With r²SCAN, we obtain for neutral Ti on the Ba site in Ba₂TiRuO₆ (space group I4/mmm) (30-atom cell) a mean outward relaxation of the nearest neighbours around the defect of -0.068 Å and a maximum host-atom displacement of 0.694 Å.
Calculations on a neutral Pt vacancy (site 4 of 4) in HfMn₂Pt₉ (space group P4/mmm) (24-atom cell) with r²SCAN yield a mean outward relaxation of the nearest neighbours around the defect of -0.029 Å and a maximum host-atom displacement of 0.065 Å.
Calculations on a neutral Ta vacancy (site 1 of 3) in TiTa₃Mo₄ (space group P4/mmm) (32-atom cell) with r²SCAN yield a mean outward relaxation of the nearest neighbours around the defect of -0.105 Å and a maximum host-atom displacement of 0.106 Å.
Calculations on neutral In on the La site in La₃Rh₂CuIn₃ (space group P31m) (27-atom cell) with r²SCAN yield a mean outward relaxation of the nearest neighbours around the defect of -0.086 Å and a maximum host-atom displacement of 0.215 Å.
Calculations on neutral Mn on the Al site (next to 8 Cu and 4 Zn) in MnCu₄ZnAl₂ (space group P4/mmm) (32-atom cell) with GGA-PBEsol yield a mean outward relaxation of the nearest neighbours around the defect of -0.012 Å and a maximum host-atom displacement of 0.032 Å.
Calculations on a neutral O vacancy (site 1 of 9) in Al₂O₃ (alumina) (space group Pm) (30-atom cell) with HSE yield a mean outward relaxation of the nearest neighbours around the defect of -0.080 Å and a maximum host-atom displacement of 0.377 Å.
With r²SCAN, we obtain for a neutral K vacancy (site 1 of 2) in K₂CdPbO₄ (space group P2/m) (32-atom cell) a mean outward relaxation of the nearest neighbours around the defect of 0.075 Å and a maximum host-atom displacement of 0.161 Å.
Calculations on a neutral O vacancy (site 2 of 4) in ZnAl₄O₇ (space group C2/c) (48-atom cell) with HSE yield a mean outward relaxation of the nearest neighbours around the defect of -0.145 Å and a maximum host-atom displacement of 0.175 Å.
Calculations on neutral Zn on the Ni site in ScNi₄Zn (space group F4̄3m) (24-atom cell) with r²SCAN yield a mean outward relaxation of the nearest neighbours around the defect of 0.012 Å and a maximum host-atom displacement of 0.051 Å.
With r²SCAN, we obtain for a neutral In vacancy (site 3 of 3) in SrPd6In6 (space group C2/m) (26-atom cell) a mean outward relaxation of the nearest neighbours around the defect of 0.041 Å and a maximum host-atom displacement of 0.439 Å.
Calculations on a neutral Al vacancy (site 1 of 5) in Al5PAs2Sb2 (space group R3m) (40-atom cell) with r²SCAN yield a mean outward relaxation of the nearest neighbours around the defect of -0.155 Å and a maximum host-atom displacement of 0.366 Å.
With r²SCAN, we obtain for neutral Sr on the Ca site in SrCaNI (space group R3m) (28-atom cell) a mean outward relaxation of the nearest neighbours around the defect of 0.064 Å and a maximum host-atom displacement of 0.072 Å.
With r²SCAN, we obtain for a neutral Ta vacancy (site 1 of 2) in ZrTa₃C₄ (space group I4/mmm) (40-atom cell) a mean outward relaxation of the nearest neighbours around the defect of 0.079 Å and a maximum host-atom displacement of 0.119 Å.
With r²SCAN, we obtain for neutral Al on the As site in In₃AlAsSb₃ (space group C2) (48-atom cell) a mean outward relaxation of the nearest neighbours around the defect of -0.011 Å and a maximum host-atom displacement of 0.064 Å.
With r²SCAN, we obtain for a neutral Mg vacancy (5-fold site) in Mg₂CuTeO₆ (space group P1) (30-atom cell) a mean outward relaxation of the nearest neighbours around the defect of 0.123 Å and a maximum host-atom displacement of 0.249 Å.
Calculations on neutral Al on the Fe site (14-fold site) in ordered Fe₅Ga₀.₅Al₂.₅ (space group C2) (32-atom cell) with GGA-PBEsol yield a mean outward relaxation of the nearest neighbours around the defect of 0.017 Å and a maximum host-atom displacement of 0.118 Å.